Computed values

sapphire (Al2O3), substitutional Br impurity at the O site (Br_{O}), net spin 1 μB at charge +2 and 0 μB at charge +1, in a metastable form at charge +2
functional: r2SCAN
remark: one charge is never the lowest (negative U); one charge would lose its carrier to a band; such barriers missed their lab check, and real ones can be far lower
classical hole trapping barrier from configuration-coordinate potential energy curves, defect charge +1 before capture: 0.39 eV

gaseous SiH(NMe2), name: (dimethylamido)hydridosilicon
functional: ωB97M-V//ωB97X-D3(BJ)
remark: more diffuse functions might bind the anion more; the ion is at best metastable
proportion of Si 3p character in the extra electron's orbital in the optimised anion structure: 82 %
proportion of N 2p character in the extra electron's orbital in the optimised anion structure: 8 %
added-electron orbital character not attributable to occupied free-atom shells (geometry-optimized anion): 7 %
r.m.s. radius of the attached electron's orbital in the geometry-optimised anion: 2.5 Å